Simulation summary

compound, system, theory, remark, result
"SiH₂Cl₂ on the CH₂CHCH₂-modified CoSi₂(111) slab (silicon termination, initial CH₂CHCH₂ surface density 6.3 per nm²)", surface cell area 1.12 nm², rev-vdW-DF2, the surface itself rearranges; the search may have missed a lower arrangement of the layer, longest Cl–Si bond in the adsorbed species 2.07 Å; d(Si–H) in the adsorbate 1.48 Å
SiHCl3 adsorbed on Si-terminated TaSi2(10-12), -, rev-vdW-DF2, "some starts fell apart, so it may be short-lived", longest Cl–Si bond in the adsorbed species 2.05 Å; d(Si–H) in the adsorbate 1.48 Å
SiCl₄/Cu(111), -, rev-vdW-DF2, -, longest Cl–Si bond in the adsorbed species 2.04 Å
SiCl2I2 adsorbed on Si-terminated PtSi(011) (axes b < a < c), -, rev-vdW-DF2, "a pose with a barely broken bond is lower; some starts fell apart, so it may be short-lived", longest Cl–Si bond in the adsorbed species 2.06 Å; d(Si–I) in the adsorbate 2.46 Å